DFT results

Compound  Symmetry  Theory  Result
W₄O₂₄P₅  No. 9  r²SCAN+U  mean W Bader volume 9.2 Å3; mean P Bader volume 2.7 Å3; mean O Bader volume 15.7 Å3
Zn₃Cu₂Rh  No. 65  r²SCAN  mean Rh Bader volume 16.5 Å3; mean Cu Bader volume 12.6 Å3; mean Zn Bader volume 11.7 Å3
Ni₂Ca₃P₃  No. 63  r²SCAN  mean Ca Bader volume 13.4 Å3; mean Ni Bader volume 16.8 Å3; mean P Bader volume 24.8 Å3
FeMn₂  No. 139  r²SCAN  mean Mn Bader volume 12.7 Å3; mean Fe Bader volume 13.6 Å3
CuSbTe  No. 198  r²SCAN  mean Cu Bader volume 14.4 Å3; mean Sb Bader volume 26.2 Å3; mean Te Bader volume 29.6 Å3
Pd₄Ba₂GeAs₃  No. 115  r²SCAN  mean Ba Bader volume 24.2 Å3; mean Pd Bader volume 20.0 Å3; mean Ge Bader volume 18.6 Å3; mean As Bader volume 21.2 Å3
HfLiNaBr₆  No. 163  r²SCAN+rVV10  mean Na Bader volume 9.7 Å3; mean Li Bader volume 3.8 Å3; mean Hf Bader volume 12.5 Å3; mean Br Bader volume 37.7 Å3
Mg₂RbCs₂Br₇  No. 139  r²SCAN+rVV10  mean Cs Bader volume 38.5 Å3; mean Rb Bader volume 28.6 Å3; mean Mg Bader volume 5.9 Å3; mean Br Bader volume 38.8 Å3
TaZr₈  No. 139  r²SCAN  mean Zr Bader volume 21.6 Å3; mean Ta Bader volume 31.5 Å3
Ca2AgAl  P4/mmm  r²SCAN  mean Ca Bader volume 15.1 Å3; mean Ag Bader volume 34.1 Å3; mean Al Bader volume 37.2 Å3
Sr2Cu4AuAs3  P-4m2  r²SCAN  mean Sr Bader volume 17.9 Å3; mean Cu Bader volume 14.5 Å3; mean Au Bader volume 23.2 Å3; mean As Bader volume 23.7 Å3
HfBa₂O₄  No. 55  r²SCAN  mean Ba Bader volume 23.1 Å3; mean Hf Bader volume 10.7 Å3; mean O Bader volume 15.2 Å3